crystal; symmetry; system; theory; result
BaCaB4C4; P4/nbm, no. 125; (001) face; DFT-r2SCAN; γ_surf 0.95 J/m2
TiNb2Fe6Sn3; Immm; -; DFT-r2SCAN; "modulus of rigidity 81 GPa; modulus of elasticity in tension 205 GPa"